DFT results

Crystal; Symmetry; Functional; Mean net atomic charge of N from Bader analysis [e]; Mean net atomic charge of H from Bader analysis [e]; Mean net atomic charge of Cu from Bader analysis [e]; Mean net atomic charge of Si from Bader analysis [e]; Mean net atomic charge of C from Bader analysis [e]
C12H21CuN2Si; P-1; r²SCAN+rVV10; -1.57; 0.02; 0.51; 3.04; -0.07